DFT results

compound	space group	case	functional	remark	result
Pd3Sn	I4/mmm	(100) surface, 8.1 Å film	HSEsol	-	density of states within about 0.2 eV of the Fermi energy 0.334 states/eV per atom
CuGa2Te4	-	(101) film, about 10 Å thick (on the ordered crystal's own axes)	PBEsol	-	density of states within about 0.2 eV of the Fermi energy 0.552 states/eV per atom
ScAgZnAl	F-43m	(110) surface, 6.8 Å film	LDA	-	density of states within about 0.2 eV of the Fermi energy 0.653 states/eV per atom
Br1 Co1 Te1	Pmmn	-	HSE06	doubtful	density of states within about 0.2 eV of the Fermi energy 0.256 states/eV per atom; spin polarisation in the vicinity of the Fermi level -8.28 %
Cu1 In2 Pd8(100) slab	C2/m	20.0 Å film	r²SCAN+SOC	-	density of states within about 0.2 eV of the Fermi energy 0.504 states/eV per atom
Mg1 Sc1 Zr2	-	thin film exposing the (110) face, about 9 Å thick, with Li for the outermost Mg	HSE06	-	density of states within about 0.2 eV of the Fermi energy 1.016 states/eV per atom
h-ditungsten trinitride	-	-	r²SCAN+D3(BJ)	-	density of states within about 0.2 eV of the Fermi energy 0.354 states/eV per atom
Bi1 Sc5 Te4(010) slab	Immm	8.8 Å film	r2SCAN	-	density of states within about 0.2 eV of the Fermi energy 0.622 states/eV per atom
C6 Nb1 Sc3 Ta2	-	thin film exposing the (010) face, about 14 Å thick ({11-20} on the underlying hexagonal axes), with Y for the outermost Sc	LDA	-	density of states within about 0.2 eV of the Fermi energy 0.220 states/eV per atom
Pt2NiCu3	C2/m	(100) surface, 11.7 Å film	PBEsol	doubtful: the average over energy may be far from the value at the Fermi level itself, and can even change the other way	density of states within about 0.2 eV of the Fermi energy 0.739 states/eV per atom
Mg2 Rh1 Zr1(100) slab	I4/mmm	10.7 Å film	r²SCAN+SOC	-	density of states within about 0.2 eV of the Fermi energy 0.693 states/eV per atom
Sc1 Te2 Y2(100) slab	P4/mbm	12.0 Å film	r2SCAN	-	density of states within about 0.2 eV of the Fermi energy 1.000 states/eV per atom
Ni1 Pd1 Sn1(010) slab	P21/m	9.4 Å film	PBEsol	-	density of states within about 0.2 eV of the Fermi energy 0.601 states/eV per atom
CaGa4	C2/m	(010) surface, 6.1 Å film	PBEsol	-	density of states within about 0.2 eV of the Fermi energy 0.481 states/eV per atom
Mg1 Mn1 Si1	P4/nmm	-	PBEsol	-	density of states within about 0.2 eV of the Fermi energy 0.530 states/eV per atom; spin polarisation in the vicinity of the Fermi level -8.61 %; Hill-averaged shear modulus G_H 54.02 GPa; E_VRH 137.4 GPa; C11 159.3 GPa; C12 93.33 GPa
Ni4ZnAl	C2/m	(100) surface, 11.5 Å film	HSE06	-	density of states within about 0.2 eV of the Fermi energy 0.463 states/eV per atom